Computed values

formula	space group	functional	result
FeTi4	I4/m	r2SCAN	B_0 115 GPa
Au4Si4Y3	Immm	r2SCAN	yttrium 4d density of states at the Fermi energy per eV per yttrium atom 0.34; gold 5d density of states at the Fermi energy per eV per gold atom 0.067; silicon 3p density of states at the Fermi energy per eV per silicon atom 0.14